Computed values

Rb₂Co₄O₇ (C2/m, #12) by PBE+U -> unit cell dimension a 5.149 Å, b 8.845 Å, c-axis length 6.843 Å, interaxial angle β in the conventional cell 91.10 deg
In₂B₃Sb₅ (R3m, #160) by GGA-PBEsol -> theoretical band gap 0.00 eV